DFT results

## 3C-SiC, Hf-for-C substitution (Hf_C), charge-neutral defect, Hf relaxed from the lattice site to an interstitial-like position next to a vacancy
hybrid DFT (HSE06) results
remark: from a small supercell, whose images affect the defect strongly
on-site IFC of Hf (softest axis): 13.6 eV/Å²
intermediate principal on-site spring constant k_mid of hafnium: 36.2 eV/Å²
on-site force constant of Hf along the stiffest direction: 36.2 eV/Å²